U2Pd2In (P4/mbm)
functional: r2SCAN meta-GGA
net moment: 1.04 μB/atom

Cr1 O4 W1 (Cmmm), (010) facet, 10.0 Å film
functional: HSE06 hybrid DFT
remark: not the ground state
net moment: 0.61 μB/atom

As2 Co2 Fe1 Ta1 (Pmc21)
functional: rMS-RPBEl
net moment: 0.66 μB/atom

Ag1 Co2 F8 Ni1 (Cmmm), (100) facet, 9.9 Å film
functional: DFT (PBEsol)
remark: not the ground state
net moment: 0.75 μB/atom

B1 Cr1 F6 Tl1 (P1)
functional: HLE17
net moment: 0.44 μB/atom

PdFeOTe (P4/nmm)
functional: BEEF-vdW
net moment: 0.79 μB/atom

Co1 H3 Lu1 (Cmcm), (100) facet, 5.3 Å film
functional: DFT (PBEsol)
net moment: 0.10 μB/atom

In1 Ti1, (001)-cut slab, about 10 Å thick ({10-10} on the underlying hexagonal axes), with Ga for the outermost In
functional: r2SCAN meta-GGA
net moment: 0.73 μB/atom

Co1 Ir8 Rh2 (C2/m)
functional: HSE06 hybrid DFT
net moment: 0.22 μB/atom

Nb1 Te8 V3 (R-3m)
functional: rVV10
net moment: 0.28 μB/atom

Bi1 Se2 Ti1 (P-6m2), (11-20) facet, 3.5 Å film
functional: r2SCAN meta-GGA
remark: doubtful
net moment: 0.28 μB/atom

Ba2 Co1 N2 (I4/mmm)
functional: DFT (PBEsol)
net moment: 0.20 μB/atom

Cl4 Cr1 Rb2 (I4/mmm)
functional: r²SCAN+rVV10
net moment: 0.57 μB/atom

Fe4 P2 Sc1 (P42/mnm), (001) facet, 7.0 Å film
functional: r2SCAN meta-GGA
net moment: 1.54 μB/atom

Fe1 Ga4 Rh5 (P4/mmm)
functional: AM05
net moment: 0.40 μB/atom

F3 V1 (Pnma)
functional: HSE06 hybrid DFT
net moment: 0.50 μB/atom